H₂O on Mo(110) with preadsorbed ethylbenzene (1.7 molecules/nm²), 1.75 nm² cell, PhEt: ethylbenzene by RPBE//rev-vdW-DF2 (remark: the same calculation in rev-vdW-DF2 missed its lab check on clean surfaces; the search may have missed a lower arrangement of the layer) -> surface binding energy of the adsorbate, Eb (negative if bound) -0.11 eV
CH₃OH on the cymene-covered Ru(0001) surface (0.6 cymene nm⁻²), 1.59 nm² cell, cymene: p-cymene by optB88-vdW//rev-vdW-DF2 (remark: the same calculation in rev-vdW-DF2 missed its lab check on clean surfaces) -> surface binding energy of the adsorbate, Eb (negative if bound) -0.72 eV
Rh(Me-amd)(CO)2 adsorbed on Rh(111) precovered with 1.9 Me-amd per nm², 1.57 nm² cell, Me-amd: N,N'-dimethylacetamidinate by optB88-vdW//rev-vdW-DF2 (remark: the same calculation in rev-vdW-DF2 missed its lab check on clean surfaces) -> surface binding energy of the adsorbate, Eb (negative if bound) -3.43 eV
SiHMe3 adsorbed on aminated monoclinic HfO2(001), with 3.8 bridging NH2 and 3.8 bridging OH per nm², coverage 0.95 per nm², intact by ωB97M-V//r²SCAN+rVV10 (remark: not checked against measurements; the surface is metastable, as it has a lower form) -> adsorption energy, negative when adsorption is favourable -0.65 eV